Task: estimate the r2SCAN+rVV10 result for triclinic Y₂Te₅O₁₃ (space group P1̄).
Answer: rms displacement along one axis at 0 K (Y) 0.037 Å, rms displacement along one axis at 0 K (Te) 0.034 Å and rms displacement along one axis at 0 K (O) 0.062 Å

Task: estimate the r²SCAN result for cubic Ca₆ZrO₈ (space group Fm3̄m) (at 600 kelvin).
Answer: cubic forces at classical thermal displacements percent of harmonic 21, four phonon percent of heat carrying phonons scattering 8 and tunnelling percent of conductivity 15

Q: What does r2SCAN+rVV10 give for AgCuIn2Te4 (space group I-4)?
A: The energy above hull is 3 meV/atom, the cohesive energy is 3.15 eV/atom, the density is 5.99 g/cm³ and the formation energy with spin-orbit coupling is -0.320 eV/atom.

Q: What does r²SCAN give for the In 3d core level of rhombohedral LaPd₄CuIn₂ (space group R3̄m) (reference: indium, in space group 139)?
A: The binding energy from the Fermi level is 443.58 eV, the binding energy shift is -0.32 eV, the initial state part of the shift is -0.40 eV and the screening part of the shift is 0.08 eV.